[PBEsol] Sc3Al2N5 (Immm), +1% biaxial strain in the (001) plane: effective mass of electrons = 0.31 m0
[PET-OMat-S (machine-learned potential)] AlMo4Se8 (F-43m, #216) (remark: without LO-TO splitting): highest-frequency Γ mode without LO–TO splitting = 348 cm⁻¹
[PET-OMAD-S (machine-learned potential)] ordered W0.75Mo0.25O3 (P4, #75): lowest zone-center optical phonon frequency (negative if imaginary) = -131.2 cm⁻¹
[LDA] RuPbO3 (Pm-3m, #221) (remark: doubtful: it includes the strain energy of another functional's geometry): ΔHf = -1.40 eV atom⁻¹